Simulation summary

non-crystalline In2O3, one H2O molecule, static geometry at the minimum-energy site of one simulation cell, centre 1.82 Å from the closest atom of the guest-free glass, closest contact H···O = 1.30 Å by r2SCAN+rVV10 (remark: a learned potential made the glass; for the intact gas, which may also react with the glass; a lower site may be missing) -> maximum guest harmonic frequency in the frozen-host approximation 1970 cm-1, harmonic vibrational frequency of the guest's 2nd highest mode with the glass atoms frozen 1610 cm-1, 3rd highest harmonic frequency of the guest (host atoms fixed) 1350 cm-1, harmonic vibrational frequency of the guest's 4th highest mode with the glass atoms frozen 1280 cm-1, harmonic vibrational frequency of the guest's 5th highest mode with the glass atoms frozen 1250 cm-1, harmonic vibrational frequency of the guest's 6th highest mode with the glass atoms frozen 1100 cm-1
Co interstitial in a-MgAl2O4, E_F halfway between the valence and conduction band edges by DFT-r2SCAN (remark: not checked against measurements; a learned potential made the glass) -> thermodynamically stable charge state 1 e
V_O–2H complex near the o-Hf0.5Zr0.5O2(100)/a-SiO2 interface, in o-Hf0.5Zr0.5O2, 5.9 Å away from interface 1 by DFT-HSE06 (remark: one site in one model) -> total spin magnetic moment (q = +1) 1 μB, highest Hirshfeld atomic spin density, on H, q = +1 0.17 μB
gallium impurity at the CSL Σ3 (112)[1-10] symmetric tilt boundary in face-centred cubic copper, one segregated atom for every 0.63 nm² of boundary by DFT-r2SCAN (remark: only its sign was checked against measurements) -> Rice-Wang change in work of separation per solute atom, solute at its most stable site on either fracture surface (negative if embrittling) -0.42 eV, change in ideal work of separation per area, solute in its most stable free-surface site on either side -0.11 J/m2
MoN in Pnma, substitutional In impurity at the N site (In(N)) by DFT-r2SCAN (remark: not checked against measurements; the perfect host can distort, which makes this less sure) -> solution energy of In relative to bulk In and N2 9.59 eV
the reaction Al(CH3CH(CH2)CH3)2(Me-amd)* → Al(CH3CH(CH2)CH3)(Me-amd)* + CH3CH(CH2)CH3* on Al/Cu-terminated η2-CuAl(001) (axes b < c < a), Me-amd: N,N'-dimethylacetamidinate by harmonic transition-state theory on r2SCAN+rVV10//rev-vdW-DF2 (remark: the same calculation in rev-vdW-DF2 missed its lab check on barriers) -> 200 °C forward rate constant, log10(k/s⁻¹) 10.4, 300 °C forward rate constant, log10(k/s⁻¹) 11.1, 400 °C forward rate constant, log10(k/s⁻¹) 11.6, log10(k_rev/s⁻¹) at 300 °C, per site at unit coverages 1.4, log10 of the reactive uptake coefficient per gas-surface collision at T = 300 °C 0.0
As-terminated In0.5Ga0.5As(001) capped with Al2O3, As atom (bonded to 1 H at 1.50 Å, 1 Al at 2.45 Å, 1 Ga at 2.52 Å and 1 In at 2.65 Å; bonded to the added H; 1.4 Å into the In0.5Ga0.5As from the interface) at a regular As-As bond with added 2 H (charge 0; 1.2 Å into the In0.5Ga0.5As from the interface) in a stack by r2SCAN ΔSCF on HSE06 geometries (remark: atoms' shifts narrowly missed their lab check; one small model of the interface; the alloy is an ordered stand-in; atoms move off their sites) -> E_B(As 3d) − ⟨E_B⟩(As 3d inside defect-free In0.5Ga0.5As) 0.37 eV
layer of H adatoms on the Al-terminated (10-11) surface of Ni2Al3, slab cell with a surface area of 1.21 nm² by RPBE//rev-vdW-DF2 (remark: not checked against measurements; lies above a mixture of thinner and denser layers in rev-vdW-DF2) -> average formation energy per adsorbed species at 6.6 per square nanometre, relative to H2 in the gas phase -0.10 eV, average formation energy per adsorbed species at 8.3 per square nanometre, relative to H2 in the gas phase -0.09 eV
an extra Ag atom in amorphous SiO2 of ordinary density, built by bond switching, mean over cells' lowest sites by DFT-r2SCAN (remark: not checked against measurements; the glass is a bond-switching model; inside a band) -> (2+/+) defect level above the top of the valence band -0.86 eV
amorphous indium gallium oxide with an atomic In:Ga ratio of 1:1, O atom (of those within 4 Å) whose 1s level changes most at an O vacancy holding one H (charge -1; with two electrons trapped on metals) by r2SCAN ΔSCF (remark: not checked against measurements; a learned potential made the glass; some sites may ionize in a larger cell; some sites aren't minima in HSE06; some sites include a lasting rearrangement of the glass; most sites are probably less stable than at charge +1) -> O 1s ΔBE spread (1σ over 33 sites) 0.59 eV
amorphous In-Ga-Zn oxide (In:Ga:Zn = 10:1:1), O atom (of those within 4 Å) whose 1s level changes most at interstitial H (charge -1) by LAK ΔSCF on r2SCAN geometries (remark: not checked against measurements; a learned potential made the glass; some sites aren't minima in HSE06; some sites include a lasting rearrangement of the glass; most sites probably have a lower form) -> O 1s ΔBE spread (1σ over 28 sites) 0.43 eV
GaInZnO4 in R3m, interstitial Si (Si(i)), ordered approximant, net defect charge +4 e by r2SCAN + T-matrix (remark: not checked against measurements; the defect's scattering is probably a little low; a charged defect's resonance can depend on the cell's size; the real, disordered material conducts heat much less well; rough, as an atom is too loosely held to be harmonic; its structure depends on the supercell's size) -> lowest phonon resonance frequency (sharp or broad resonance) in the scattering phase shifts 0.80 THz
elementary step CH3C(C)NCCHN* → CH3C(C)NC* + HCN* on CoAl(110) (Al/Co termination) precovered with 2.2 I per nm², slab cell with a surface area of 0.91 nm² by harmonic transition-state theory on RPBE//rev-vdW-DF2 (remark: the barrier may be too high, as the path starts above the reactants' lowest state; the program warned about an electronic state) -> 200 °C forward rate constant, log10(k/s⁻¹) 1.4, 300 °C forward rate constant, log10(k/s⁻¹) 3.6, 400 °C forward rate constant, log10(k/s⁻¹) 5.2, log10(k_rev/s⁻¹) at 300 °C, per site at unit coverages -4.1
ZrSiO4 in I41/amd, vacancy of O next to a vacancy of O, charge -3, spin 1/2, about C1 symmetry, nucleus: Zr with 6 O at 2.13 to 2.72 Å and 1 Zr at 3.09 Å, 3.09 Å from the atom with the most spin by DD-PBE0 on HSE06 geometries (remark: not checked against measurements) -> ⁹¹Zr quadrupole coupling constant C_Q -36.6 MHz
gas-phase formation of Sn(CH3)3I and CH4 from Sn(CH3)4 and HI by protonolysis by ωB97X-D3(BJ) -> ΔS_rxn at 298 K and 1 bar 0.5 J/(mol K), reaction zero-point energy change ΔE_ZPE 11.7 kJ mol⁻¹
Sb(NCO)2⁻ + NCO channel of dissociative attachment to Sb(NCO)3 in the gas phase by B2GP-PLYP-D3(BJ)//ωB97X-D3(BJ) (remark: not checked against measurements) -> 0 K thermochemical threshold energy 1.43 eV